Computed values

Q: What does r²SCAN give for orthorhombic Au<sub>2</sub>PbP<sub>2</sub> (gold lead phosphide) [Cmcm]?
A: The E<sub>f</sub> is -0.2 eV atom⁻¹.